Simulation summary

| compound | symmetry | system | theory | remark | maximum zone-center phonon frequency (no LO-TO splitting) [cm-1] | measured |
|---|---|---|---|---|---|---|
| Cs3Au2Br | No. 71 | - | r2SCAN | without LO-TO splitting | 78 | - |
| PdNi2InSb | No. 156 | - | HSE06 | without LO-TO splitting | 272 | - |
| gamma-sodium aluminum dioxide | - | - | PBEsol | without LO-TO splitting | 855 | - |
| HfZrTi2P2 | No. 107 | - | r2SCAN | without LO-TO splitting | 387 | - |
| KNaLiVTe4 | No. 82 | - | r2SCAN | without LO-TO splitting | 308 | - |
| NbFeCoSi | No. 216 | - | PBEsol | without LO-TO splitting | 298 | - |
| lutetium orthoaluminate (LuAlO3) | No. 11 | - | PBEsol | without LO-TO splitting | 782 | - |
| In2Ga3N3As2 | R3m | - | PBEsol | without LO-TO splitting | 616 | - |
| rutile-type ruthenia | - | (001) in-plane biaxial strain of -2.25% | HISS | without LO-TO splitting | 855 | unstrained RuO2 (rutile, P42/mnm): highest zone-centre phonon 716 cm⁻¹ (single crystal, B2g, highest of Raman-active modes only, Raman scattering) |
| Mg5CdZn2O8 | P4/mmm | at 5 GPa | PBEsol | without LO-TO splitting | 659 | - |
| Li2SiSSe2 | No. 36 | lattice parameters set to Li2GeSSe2 values | r2SCAN | without LO-TO splitting | 475 | - |
| NiAlPSe | No. 160 | - | r2SCAN | without LO-TO splitting | 452 | - |
| CaSn2 | P-3m1 | +3% uniaxial strain along [11-20] | LDA | without LO-TO splitting | 164 | - |
| EuAgSn3 | No. 107 | - | HSE06 | without LO-TO splitting | 178 | - |
| Sr2CoO2Cl2 | No. 139 | - | SevenNet-l3i5 (machine-learned potential) | without LO-TO splitting | 398 | - |
| vanadium digermanide (VGe2) | No. 180 | - | PBEsol | without LO-TO splitting | 286 | - |
| In3GaAl2P6 | P-4m2 | - | r2SCAN | without LO-TO splitting | 446 | - |
| BaPdGaSi2 | No. 107 | - | PBEsol | without LO-TO splitting | 292 | - |
| BaRu2C2 | No. 139 | lattice parameters set to BaFe2C2 values | AM05 | without LO-TO splitting | 583 | - |
| Co3Ga2B2 | No. 65 | lattice parameters set to Co3Al2B2 values | r2SCAN | without LO-TO splitting | 915 | - |
| HfSeH2 | No. 166 | - | PET-OMAD-S+D3(BJ) (machine-learned potential) | without LO-TO splitting | 1386 | - |
| elemental selenium (Se) | No. 136 | - | rVV10 | doubtful; without LO-TO splitting | 344 | Se (trigonal, P3121): highest zone-centre phonon 29.5 meV, or 238 cm⁻¹ (A1 mode, Raman) |
| Na2Al2OSe3 | No. 5 | - | HISS | without LO-TO splitting | 815 | - |
| SrAu2Si2 | No. 139 | lattice parameters set to LaAu2Si2 values | PET-MAD-S 1.6 (machine-learned potential) | without LO-TO splitting | 388 | - |